Simulation summary

| compound | symmetry | method | bulk modulus [GPa] | experiment |
|---|---|---|---|---|
| As₂O₅ | C2/c, #15 | DFT-r2SCAN | 113 | As2O5 (P212121): bulk modulus = 78.1 GPa |
| Ni₂Tb₂O₇ | Fd3̄m, #227 | DFT-r2SCAN | 209 | - |
| Ni₉Si₂As | P4/mmm, #123 | DFT-r2SCAN | 228 | - |
| V₃P₂O₈ | P2₁/c, #14 | r2SCAN+U | 93 | - |
| RhTe₂ | Pnma, #62 | r2SCAN+rVV10 | 78 | - |
| PdY | Cmcm, #63 | DFT-r2SCAN | 89 | - |
| Nb₅HfSc₆O₂₄ | P1̄, #2 | DFT-r2SCAN | 174 | - |
| AuWTa₂ | P4/nmm, #129 | DFT-PBEsol | 237 | - |
| Ti₆ZrAlGdBa₇O₂₄ | R3m, #160 | DFT-r2SCAN | 137 | - |
| AlOs₃Sc₂ | P6₃/mmc, #194 | DFT-r2SCAN | 204 | - |
| Mg₂Na₂KF₇ | I4/mmm, #139 | r2SCAN+rVV10 | 70 | - |
| Rb2ZnO2 | Ibam | DFT-r2SCAN | 43 | - |